Sr3GdRhO6 (strontium gadolinium rhodium oxide) in R-3c, no. 167; r²SCAN; specific heat cv at 298 K: 0.371 kJ/(kg K)
neodymium(III) perchlorate (Nd(ClO4)3) in P63/m, no. 176; HSE; ε∞: 2.47; refractive index: 1.57; birefringence: 0.038; electronic zero-frequency reflectivity R(0): 0.049; αe: 17.3 Å³ per formula unit
luzonite Ga0.75Al0.25As in P-43m, no. 215; r²SCAN; average static dielectric constant: 12.6; mean energy ⟨ħω⟩ of the polar phonon modes: 38 meV; average phonon energy ⟨ħω⟩: 25 meV
CsCr5S8 (cesium chromium sulfide) in C2/m, no. 12; r²SCAN; vibrational Helmholtz energy A_vib at 50 K: 44 meV/atom; vibrational Helmholtz energy A_vib at 100 K: 42 meV/atom; vibrational Helmholtz energy A_vib at 200 K: 29 meV/atom; vibrational Helmholtz energy A_vib at 298 K: 7 meV/atom; vibrational Helmholtz energy A_vib at 600 K: -102 meV/atom; vibrational Helmholtz energy A_vib at 1000 K: -305 meV/atom
kusachiite (copper bismuthate), Cu 2p3/2 core level; HSE; electron binding energy with the valence band edge Ev taken as zero: 929.60 eV
LiPrO2 (lithium praseodymium oxide) in P21/c, no. 14; r²SCAN; E_f: -2.97 eV atom⁻¹
C2H7GdO8S in P-1; r²SCAN+rVV10; Gd a-axis RMS displacement at 298 K: 0.078 angstrom; rms displacement u_rms of Gd along [010] at T = 298 K: 0.079 angstrom; rms displacement of Gd along c at 298 K: 0.085 angstrom; H a-axis RMS displacement at 298 K: 0.220 angstrom; rms displacement u_rms of H along [010] at T = 298 K: 0.252 angstrom; rms displacement of H along c at 298 K: 0.223 angstrom
KBiSe2 (potassium bismuth selenide) in R-3m, no. 166, holes; r²SCAN + SOC (remark: The undoped crystal's own electrons and holes change the coefficient by 10 μV/K or more up to 10¹⁹ per cm³ at 900 K, and the second set's often at heavier doping and lower temperature too. Those values, of which some even have their sign reversed, hang on the gap, and on giving electrons and holes the same relaxation time. r2SCAN usually makes a gap too narrow. HSE06 gives these bands a gap of 1.17 eV); Seebeck coefficient at 300 K and a carrier concentration of 1e+18 cm⁻³: 762 uV/K; Seebeck coefficient at 300 K and a carrier concentration of 1e+19 cm⁻³: 564 uV/K; Seebeck coefficient at 300 K and a carrier concentration of 1e+20 cm⁻³: 365 uV/K; Seebeck coefficient at 300 K and a carrier concentration of 1e+21 cm⁻³: 169 uV/K
SrZn2P2 in P-3m1; r²SCAN + SOC (remark: The undoped crystal's own electrons and holes change the coefficient by 10 μV/K or more up to 10¹⁸ per cm³ at 900 K, and the second set's often at heavier doping and lower temperature too. Those values hang on the gap, and on giving electrons and holes the same relaxation time. r2SCAN usually makes a gap too narrow. HSE06 gives these bands a gap of 1.45 eV); Seebeck tensor component Saa at 600 K without doping: -259 uV/K; Seebeck tensor component Saa at 900 K without doping: -223 uV/K; thermopower S (undoped, c direction, 600 K): 459 uV/K; thermopower S (undoped, c direction, 900 K): 419 uV/K
monoclinic indium monoselenide in C2/m, no. 12; r²SCAN + SOC; intrinsic S at T = 600 K (DOS scattering model): -324 uV/K; intrinsic S at T = 900 K (DOS scattering model): -225 uV/K
Ta2O5 in Cm, holes; r²SCAN + SOC; peak thermoelectric power factor per relaxation time at 300 K: 14 ×10¹⁰ W/(m K² s); peak thermoelectric power factor per relaxation time at 600 K: 24 ×10¹⁰ W/(m K² s); peak thermoelectric power factor per relaxation time at 900 K: 27 ×10¹⁰ W/(m K² s)
ytterbium orthophosphate (YbPO4) in I41/amd, no. 141, calculated at 300 K; r²SCAN; frequency below which phonons contribute 50% of κL: 68 cm-1; frequency below which phonons contribute 90% of κL: 158 cm-1